Compound, Symmetry, Case, Theory, Remark, Formation enthalpy [eV]
rhombohedral Hf₄Zr₃C₇, "R3m, #160", "neutral vacant carbon site (VC) (site 5 of 7), 42-atom simulation cell, with respect to the elemental phases", HSE06, doubtful: it includes the strain energy of another functional's geometry, 0.82
CoC6N6H3, P-31m, "neutral N interstitial, 32-atom cell, from the pure elements", PBEsol, -, 5.74
trigonal Ti₆In₂N, "P3̄m1, #164", "neutral oxygen interstitial (Oᵢ), 27-atom simulation cell, with respect to the elemental phases", SOGGA, doubtful: it includes the strain energy of another functional's geometry, -3.76
monoclinic CrHfCN, "Cm, #8", "neutral vacant chromium site (VCr), 32-atom simulation cell, with respect to the elemental phases", r2SCAN+rVV10, doubtful: it includes the strain energy of another functional's geometry, 4.68